According to r2SCAN, a Zn atom (bonded to 4 O at 1.90 to 2.07 Å) in amorphous InZnO_x (In/Zn = 1/5) (quenched, defect-free, sample ID 5) (remark: such values missed their lab check; a learned potential made the glass) has a ⁶⁷Zn quadrupolar coupling constant C_Q of 24.8 MHz and an EFG asymmetry parameter η of 0.12.

At the LAK ΔSCF on r²SCAN geometries level, an added N atom (bonded to 3 Hf at 2.03 to 2.09 Å; 4.5 Å into the monoclinic HfO2(010) from the electrode's outer plane) at N on O's site (4.5 Å into the monoclinic HfO2(010) from the electrode's outer plane) in a stack of monoclinic-phase HfO$_{2}$(010) capacitor with Mo(110) electrodes and 5.6 excess O atoms per nm² (remark: atoms' shifts narrowly missed their lab check; one small model of the interface; the oxide's binding energies are probably too high) shows a N 1s core-electron binding energy (CEBE) from the Fermi level, with one-line calibration to experiment of 395.52 eV.

At the r²SCAN+rVV10 level, a supported 6-atom Au cluster on hydroxylated m-HfO$_{2}$($\bar{1}$11) bearing 2.3 terminal and 2.3 bridging OH groups per square nanometre (most stable flat-lying geometry) (remark: the flat form isn't level) shows a minimum Au–Au distance within the cluster of 2.55 Å, a nearest-neighbor distance to a surface O atom of 2.17 Å, a cluster net charge from Bader analysis of -0.22 e, a net Hirshfeld spin moment of the cluster of 0.0 μB and a cluster adhesion energy referenced to the unrelaxed gas-phase cluster in its supported shape (positive means bound) of 5.44 eV.

At the HSE06 level, F on C's site next to Ti on Si's site in 4H-SiC in P63mc (in its lowest form at each charge) (remark: not checked against measurements) shows an algebraically smallest eigenvalue of P$_{ij}$, the elastic dipole tensor, in the 0 charge state (positive if the crystal expands) of 2.7 eV, a second-largest principal component of the elastic dipole tensor for charge state 0 (positive if the defect expands the lattice) of 4.2 eV and a largest principal value of the elastic dipole tensor in charge state 0 (positive for lattice expansion) of 34.5 eV.